DFT results

HSEsol predicts that CuAuIn4 [P4/mmm] has a lowest q = 0 optical phonon frequency ν$_{opt}$ (minus sign if imaginary) of 69.93 cm⁻¹.

DFT-PBEsol predicts that AgIrS$_2$ [R$\bar{3}$m, rhombohedral] has a lowest q = 0 optical phonon frequency ν$_{opt}$ (minus sign if imaginary) of 68.11 cm⁻¹.

DFT-PBEsol predicts that BaSrSnGe [Amm2] has a lowest q = 0 optical phonon frequency ν$_{opt}$ (minus sign if imaginary) of 65.60 cm⁻¹, a λ$_{ep}$ of 0.234 and a mean free path of electrons at 300 K of 8.198 nm.

DFT-PBEsol predicts that Ta$_2$Ru$_3$Al [P4/mmm, tetragonal] has a lowest q = 0 optical phonon frequency ν$_{opt}$ (minus sign if imaginary) of 87.17 cm⁻¹.

DFT-PBEsol predicts that BaNi$_2$Sn$_2$O$_7$ [I4/mmm, tetragonal] (remark: not the ground state) has a lowest q = 0 optical phonon frequency ν$_{opt}$ (minus sign if imaginary) of 98.08 cm⁻¹.

DFT-PBEsol gives TaIr$_2$Ga [P4/mmm, tetragonal] a lowest q = 0 optical phonon frequency ν$_{opt}$ (minus sign if imaginary) of 94.15 cm⁻¹, an ab-plane electron-phonon resistivity at 300 K of 8.413 uOhm cm, a phonon resistivity ρ$_{ph}$ parallel to c at T = 300 K of 7.803 uOhm cm, a λ$_{ep}$ of 0.431 and a mean free path of electrons at 300 K of 16.62 nm.

PET-OMat-S (machine-learned potential) predicts that Ir$_2$CuZn [C2/m, monoclinic] has a lowest q = 0 optical phonon frequency ν$_{opt}$ (minus sign if imaginary) of 85.68 cm⁻¹.

MACE-MPA-0 (machine-learned potential) gives MoNi$_2$Al [P4/mmm, tetragonal] a lowest q = 0 optical phonon frequency ν$_{opt}$ (minus sign if imaginary) of 119.2 cm⁻¹.